Calculated properties

Q: What does r2SCAN on HSE06 geometries give for an O monovacancy in indium gallium zinc oxide (P2/m) (Ga and Zn ordered in rows, charge +1, spin 1/2, on the O site with 3 In and 1 Zn at a mean 2.12 Å, about Cs symmetry, nucleus: Zn with 4 O at 1.92 to 2.15 Å, 3.78 Å from the atom with the most spin) (remark: this charge is never the stable one; the isotropic part lacks core polarization)?
A: The isotropic ⁶⁷Zn hyperfine coupling a is 12.3 MHz and the axial ⁶⁷Zn hyperfine coupling b (A∥ = a + 2b) is 2.28 MHz.

Task: estimate the r2SCAN on HSE06 geometries result for S on O's site next to S on O's site in wurtzite ZnO (P63mc) (charge +1, spin 1/2, about Cs symmetry, nucleus: Zn with 3 O at 1.93 to 1.94 Å and 1 S at 2.34 Å, 2.34 Å from the atom with the most spin, mean of 2 alike) (remark: this charge is never the stable one; the isotropic part lacks core polarization).
Answer: isotropic ⁶⁷Zn hyperfine coupling a -8.88 MHz and axial ⁶⁷Zn hyperfine coupling b (A∥ = a + 2b) 4.19 MHz

Q: What does PBEsol on HSE06 geometries give for substitutional Mg on the Al site paired with substitutional Zn on the Al site in wurtzite aluminium nitride (P6$_3$mc) (charge -1, spin 1/2, about Cs symmetry, nucleus: Zn with 4 N at 1.97 to 2.11 Å, part of the defect, 2.11 Å from the atom with the most spin) (remark: the isotropic part lacks core polarization)?
A: The isotropic ⁶⁷Zn hyperfine coupling a is -22.7 MHz and the axial ⁶⁷Zn hyperfine coupling b (A∥ = a + 2b) is 8.07 MHz.